First-principles data

Q: What does r²SCAN+SOC give for hexagonal Ga1 Hf4 N2 Zn1 [P-6m2, no. 187]?
A: The electronic density of states near the Fermi level (within about 0.4 eV) is 0.293 states/eV per atom.

Q: What does HSEsol give for Cu3Ge [P63/mmc]?
A: The electronic density of states near the Fermi level (within about 0.4 eV) is 0.212 states/eV per atom.

Q: What does BEEF-vdW give for tetragonal Ga2 La2 Sn1 [P4/mbm, no. 127]?
A: The electronic density of states near the Fermi level (within about 0.4 eV) is 0.641 states/eV per atom.

Task: estimate the r²SCAN result for arsenic on the selenium site (As_Se) (site 1 of 5) in trigonal Hf4 Se10 Ta1 [P-3m1, no. 164] (1 in 40).
Answer: electronic density of states near the Fermi level (within about 0.4 eV) 0.215 states/eV per atom

Q: What does r²SCAN give for W substituting for Ti (site 1 of 2) in Ti4MoC5 [R-3m] (1 in 16)?
A: The electronic density of states near the Fermi level (within about 0.4 eV) is 0.280 states/eV per atom.

Task: estimate the r²SCAN+SOC result for tetragonal As3 Ca2 Rh4 Ti1 [P-4m2, no. 115].
Answer: electronic density of states near the Fermi level (within about 0.4 eV) 0.570 states/eV per atom

Task: estimate the r²SCAN result for platinum on the palladium site (Pt_Pd) (9-fold site) in orthorhombic Pd3 Te2 [Cmcm, no. 63] (5.56% Pt).
Answer: electronic density of states near the Fermi level (within about 0.4 eV) 0.527 states/eV per atom

Task: estimate the GGA-PBEsol result for cobalt on the iridium site (Co_Ir) in rutile IrO2 (25% Co).
Answer: electronic density of states near the Fermi level (within about 0.4 eV) 0.534 states/eV per atom

Task: estimate the r²SCAN result for Ge substituting for Si (site 1 of 4) in TiNi3Si8 [R-3m] (12.5% Ge).
Answer: electronic density of states near the Fermi level (within about 0.4 eV) 0.374 states/eV per atom

Q: What does GGA-PBEsol give for rhombohedral Ba1 Bi3 Pd2 [R-3m, no. 166]?
A: The electronic density of states near the Fermi level (within about 0.4 eV) is 0.401 states/eV per atom.

Q: What does HSE give for niobium on the zirconium site (Nb_Zr) (site 3 of 3) in tetragonal ordered Zr0.625Ti0.375N [P4/mmm, no. 123] (20% Nb)?
A: The electronic density of states near the Fermi level (within about 0.4 eV) is 0.311 states/eV per atom.

Q: What does TM give for neutral antisite palladium on the hafnium sublattice (Pd_Hf) (next to 6 Hf, 4 Pd and 5 Si) in orthorhombic Hf3 Ni1 Pd1 Si3 [Amm2, no. 38] (48-atom cell)?
A: The electronic density of states near the Fermi level (within about 0.4 eV) is 0.442 states/eV per atom.